We ran rev-vdW-DF2 on the surface reaction SiFI2(a) → SiI2(a) + F(a) on the Si termination of HfSi(210) (unit cell axes b < c < a) and found that its F-Si bond length in the transition state (breaking bond) is 2.41 Å, its magnitude of the TS imaginary frequency with the slab atoms held fixed is 157 cm^-1, its net adsorbate charge at the transition state from Bader analysis is -0.95 e and its ΔE_ZPE‡ for the forward reaction is -0.02 eV.